Simulation summary

Within HSE06, Mg3Rh2Cu (space group P4/mmm, no. 123) is found to have a computed bandgap energy of 0.00 eV.

LiSb3O4I2 (space group Amm2, no. 38) was studied in r2SCAN, where its computed bandgap energy equals 1.71 eV.

Within WC, ZnSc3Ru2 (space group P4/mmm) is found to have a computed bandgap energy of 0.00 eV.

Within LDA, LaCl (space group C2/m) is found to have a computed bandgap energy of 0.00 eV.